DFT results

According to DFT-LDA, zirconium incorporated on the niobium sublattice (Zr_Nb) in NbLiTe₂ (P6₃/mmc) (1 in 8) (remark: doubtful: it includes the strain energy of another functional's geometry) has a substitutional energy of -1.2 eV.
At the DFT (PBEsol) level, Mg substituting for Sn (4-fold site) in Ba2Pd4Sn3Bi (P-4m2) (1 in 9) shows a substitutional energy of 0.2 eV.
At the DFT (PBEsol) level, silver incorporated on the magnesium sublattice (Ag_Mg) in GaCuMg₄ (I422) (1 in 16) (remark: doubtful) shows a substitutional energy of 0.0 eV.
According to r²SCAN+SOC, germanium incorporated on the thallium sublattice (Ge_Tl) in TlLi₃ (Fm-3m) (1 in 8) (remark: doubtful: it includes the strain energy of another functional's geometry) has a substitutional energy of -0.3 eV.